First-principles data

transition-state theory on HSE06-D3(BJ)//r²SCAN+rVV10 run on OH-terminated amorphous SiO2 (4.1 OH nm⁻²), reaction O-H* + PH3 → O-PH2* + H2, 1.45 nm² cell, gas at 10 Pa (remark: r2SCAN+rVV10 missed its lab check on sticking probabilities; one patch of a glass that a learned potential made; the slab has a lower form) finished: log10 of the net rate per site in s⁻¹ at 150 °C, ignoring competing reactions = -28.6, log10 of the net rate per site in s⁻¹ at 250 °C, ignoring competing reactions = -23.0, log10 of the net rate per site in s⁻¹ at 350 °C, ignoring competing reactions = -19.2, log10 of the net rate per site in s⁻¹ at 450 °C, ignoring competing reactions = -16.4